Calculated properties

rev-vdW-DF2 predicts that atomic I on I-precovered (6.0 nm⁻²) Ni/Si-terminated NiSi(111) (1.16 nm² cell) (remark: this method missed its lab check on clean surfaces; the surface itself rearranges; the layer rearranges into a higher form than its reference, and a lower one may exist) has an adsorption energy (negative values indicate binding) of -1.56 eV and a change in E<sub>ads</sub> with respect to the pristine surface (positive = less strongly bound) of 1.24 eV.
optB88-vdW//rev-vdW-DF2 gives HCHO adsorbed on Rh(111) precovered with 1.9 (EtCp) per nm² (1.57 nm² cell) (remark: the same calculation in rev-vdW-DF2 missed its lab check on clean surfaces) an adsorption energy (negative values indicate binding) of -1.05 eV.
RPBE//rev-vdW-DF2 predicts that CH3CH2NHCH3 adsorbed on Co/Si-terminated CoSi2(110) (remark: the same calculation in rev-vdW-DF2 missed its lab check) has an adsorption energy (negative values indicate binding) of -0.43 eV and a formation energy E<sub>f</sub> with respect to gaseous CH<sub>4</sub>, NH<sub>3</sub> and H<sub>2</sub> of 2.47 eV.
RPBE-D3//r2SCAN+rVV10 gives ZrCl4 adsorbed on hydroxylated α-Al2O3(1-102), with 4.1 terminal OH and 4.1 bridging OH per nm² (coverage 0.82 per nm², intact) (remark: not checked against measurements; a bond of the surface opens) an E<sub>ads</sub> (negative for stable adsorption) of -2.65 eV.
rev-vdW-DF2 gives NO adsorbed on Ru(0001) precovered with 1.3 cod per nm² (1.59 nm² cell, cod: 1,5-cyclooctadiene) (remark: this method missed its lab check on clean surfaces) an adsorption energy (negative values indicate binding) of -3.01 eV.
RPBE-D3//r2SCAN+rVV10 predicts that CF<sub>4</sub> adsorbate on a clean wurtzite ZnO(10-10) slab (coverage 0.75 per nm², intact) (remark: not checked against measurements) has an E<sub>ads</sub> (negative for stable adsorption) of -0.15 eV.
RPBE//rev-vdW-DF2 gives SiH<sub>3</sub>CH<sub>3</sub> adsorbed at 2.9 CH<sub>2</sub>CHCH<sub>2</sub> nm⁻² precoverage on the Ni-terminated δ-Ni<sub>2</sub>Si(100) surface (axes b<a<c) (1.05 nm² cell) (remark: the same calculation in rev-vdW-DF2 missed its lab check on clean surfaces; the layer rearranges into a higher form than its reference, and a lower one may exist) an adsorption energy (negative values indicate binding) of -0.27 eV.
HSE06-D3//r2SCAN+rVV10 predicts that hexafluorobutadiene adsorbed on bare GaN(10-10) (coverage 1.01 per nm², intact) (remark: not checked against measurements) has an E<sub>ads</sub> (negative for stable adsorption) of -3.52 eV.
r2SCAN+rVV10 predicts that H2 adsorbed on bare rutile SnO2(110) (coverage 0.78 per nm², intact) (remark: depends on the slab's thickness; at best metastable, as a reacted form is lower in r2SCAN+rVV10) has an E<sub>ads</sub> (negative for stable adsorption) of -0.24 eV.
rev-vdW-DF2 predicts that atomic F adsorbed on Ir(111) precovered with 23.3 B per nm² (1.03 nm² cell) (remark: this method missed its lab check on clean surfaces; the search may have missed a lower arrangement of the layer) has an adsorption energy (negative values indicate binding) of -5.56 eV and a change in E<sub>ads</sub> with respect to the pristine surface (positive = less strongly bound) of -1.92 eV.
optB88-vdW//rev-vdW-DF2 gives RuF3 on the Al/Ru-terminated (110) surface of RuAl (remark: the same calculation in rev-vdW-DF2 missed its lab check) an adsorption energy (negative values indicate binding) of -5.39 eV and a ΔE<sub>f</sub> (vs. Ru(s), HF(g), H<sub>2</sub>(g)) of -1.29 eV.
optB88-vdW//rev-vdW-DF2 predicts that CH<sub>3</sub>-precovered Mo(321) (7.2 CH<sub>3</sub> per nm²) with adsorbed Al(CH<sub>3</sub>)<sub>3</sub> (1.11 nm² cell) (remark: the same calculation in rev-vdW-DF2 missed its lab check on clean surfaces; it may split as it lands; the search may have missed a lower arrangement of the layer) has an adsorption energy (negative values indicate binding) of -0.76 eV.
rev-vdW-DF2//r2SCAN+rVV10 gives acetylacetone (enol) adsorbed on diamond(111), with one H on each top C atom (coverage 1.14 per nm², intact) (remark: not checked against measurements) an E<sub>ads</sub> (negative for stable adsorption) of -0.44 eV.
rev-vdW-DF2 predicts that CH<sub>3</sub>CH(CH<sub>3</sub>)CH<sub>3</sub> on Al/Cu-terminated θ-CuAl<sub>2</sub>(101) (remark: this method missed its lab check) has an adsorption energy (negative values indicate binding) of -0.34 eV and an energy of formation from CH<sub>4</sub>(g) and H<sub>2</sub>(g) of 1.55 eV.
rev-vdW-DF2 predicts that Si<sub>3</sub>H<sub>8</sub> adsorbed on a MnP-type RhSi(011) slab (axes b < a < c), Si-terminated and precovered with 8.8 Cl per nm² (1.58 nm² cell) (remark: this method missed its lab check on clean surfaces) has an adsorption energy (negative values indicate binding) of -0.69 eV.
rev-vdW-DF2//r2SCAN+rVV10 predicts that adsorbed BF<sub>3</sub> on clean InP(110) (coverage 0.68 per nm², intact) (remark: the same calculation in r2SCAN+rVV10 missed its lab check) has an E<sub>ads</sub> (negative for stable adsorption) of -0.69 eV.
r2SCAN+rVV10//rev-vdW-DF2 predicts that NbCl5 adsorbed on Si-terminated NbSi2(10-12) precovered with 5.2 I per nm² (1.53 nm² cell) (remark: the same calculation in rev-vdW-DF2 missed its lab check on clean surfaces) has an adsorption energy (negative values indicate binding) of -0.86 eV.
RPBE//rev-vdW-DF2 predicts that SiCl<sub>2</sub>I<sub>2</sub> adsorbed on the Si-terminated HfSi(210) surface (b < c < a) (remark: the same calculation in rev-vdW-DF2 missed its lab check; a pose with a barely broken bond is lower; some starts fell apart, so it may be short-lived) has an adsorption energy (negative values indicate binding) of -0.87 eV and a formation energy relative to HCl(g), SiH<sub>4</sub>(g), HI(g) and H<sub>2</sub>(g) of -3.36 eV.
rev-vdW-DF2 predicts that surface-bound O<sub>2</sub> on aluminum-terminated NiAl(100) (remark: this method missed its lab check; some starts fell apart, so it may be short-lived) has an adsorption energy (negative values indicate binding) of -3.91 eV and an energy of formation from H<sub>2</sub>O(g) and H<sub>2</sub>(g) of 0.94 eV.
optB88-vdW//rev-vdW-DF2 gives Ti(N(CH<sub>3</sub>)<sub>2</sub>)4 adsorbed at the Si/Ti termination of Ti<sub>5</sub>Si<sub>3</sub>(0001) (remark: the same calculation in rev-vdW-DF2 missed its lab check) an adsorption energy (negative values indicate binding) of -3.38 eV and a formation energy ΔE<sub>f</sub> with respect to solid titanium and gaseous CH<sub>4</sub>, NH<sub>3</sub> and H<sub>2</sub> of 2.08 eV.
rev-vdW-DF2 predicts that cyclo[CH<sub>2</sub>CH<sub>2</sub>CH<sub>2</sub>CH<sub>2</sub>CHCH] adsorbed on a Mo/Si-terminated tetragonal MoSi<sub>2</sub>(110) slab (remark: this method missed its lab check) has an adsorption energy (negative values indicate binding) of -1.35 eV and an energy of formation from CH<sub>4</sub>(g) and H<sub>2</sub>(g) of 3.87 eV.
rev-vdW-DF2//r2SCAN+rVV10 predicts that Zr(NMe2)4 adsorbed on hydroxylated β-Ga2O3(010), with 5.8 terminal OH and 5.8 bridging OH per nm² (coverage 0.73 per nm², intact) (remark: not checked against measurements; at best metastable, as a reacted form is lower in r2SCAN+rVV10) has an E<sub>ads</sub> (negative for stable adsorption) of -1.47 eV.
RPBE-D3//r2SCAN+rVV10 predicts that Si2H6 adsorbed on bare rutile TiO2(110) (coverage 0.87 per nm², intact) (remark: not checked against measurements; depends on the slab's thickness; at best metastable, as a reacted form is lower in r2SCAN+rVV10) has an E<sub>ads</sub> (negative for stable adsorption) of -0.66 eV.
HSE06-D3//r2SCAN+rVV10 predicts that N<sub>2</sub>O adsorbed on bare bixbyite-structured Y<sub>2</sub>O<sub>3</sub>(111) (coverage 0.52 per nm², intact) has an E<sub>ads</sub> (negative for stable adsorption) of -0.53 eV.
ωB97M-V//r2SCAN+rVV10 gives Cl2 adsorbed on a free monolayer of WS2 (coverage 0.72 per nm², intact) (remark: not checked against measurements) an E<sub>ads</sub> (negative for stable adsorption) of -0.16 eV.
rev-vdW-DF2 predicts that MoI<sub>4</sub> adsorbed on the Si-terminated Mo<sub>3</sub>Si(110) surface pre-covered by 5.9 I nm⁻² (1.35 nm² cell) (remark: this method missed its lab check on clean surfaces) has an adsorption energy (negative values indicate binding) of -0.52 eV.
HSE06-D3//r2SCAN+rVV10 predicts that acetylacetone (enol) adsorbed on hydroxylated monoclinic ZrO2(001), with 7.5 bridging OH per nm² (coverage 0.93 per nm², intact) (remark: not checked against measurements; at best metastable, as a reacted form is lower in r2SCAN+rVV10) has an E<sub>ads</sub> (negative for stable adsorption) of -1.11 eV.
r2SCAN+rVV10 gives Ta(NtBu)(NEt2)3 adsorbed on 4H-SiC(0001), with one H on each top Si atom (coverage 0.64 per nm², intact) (remark: not checked against measurements) an E<sub>ads</sub> (negative for stable adsorption) of -0.78 eV.
rev-vdW-DF2 gives SiH<sub>2</sub>Cl<sub>2</sub> on the Si-terminated (112) surface of tetragonal WSi<sub>2</sub> bearing 4.0 N(CH<sub>3</sub>)<sub>2</sub> species per nm² (1.24 nm² cell) (remark: this method missed its lab check on clean surfaces) an adsorption energy (negative values indicate binding) of -0.32 eV and a change in E<sub>ads</sub> with respect to the pristine surface (positive = less strongly bound) of 0.06 eV.
rev-vdW-DF2//r2SCAN+rVV10 gives SiH2(NHtBu)2 adsorbed on bare bixbyite In2O3(111) (coverage 0.56 per nm², intact) (remark: not checked against measurements; at best metastable, as a reacted form is lower in r2SCAN+rVV10) an E<sub>ads</sub> (negative for stable adsorption) of -1.58 eV.
r2SCAN+rVV10 gives NMe3 adsorbed on Si(111), with one H on each top Si atom (coverage 0.87 per nm², intact) (remark: not checked against measurements) an E<sub>ads</sub> (negative for stable adsorption) of -0.30 eV.
RPBE-D3//r2SCAN+rVV10 predicts that Si(OEt)4 adsorbed on bare monoclinic HfO2(001) (coverage 0.95 per nm², intact) (remark: not checked against measurements; partly dissociated, with a bond stretched by over 18%; the surface is metastable, as it has a lower form; at best metastable, as a reacted form is lower in r2SCAN+rVV10) has an E<sub>ads</sub> (negative for stable adsorption) of -2.66 eV.